{"formula": "InScN2", "sg": "Pna21", "case": "+2.4% uniaxial strain along [100]", "xc": "PBEsol", "strain energy Es [meV atom⁻¹]": 3.002, "σ_uniaxial (tensile > 0) [GPa]": 2.765}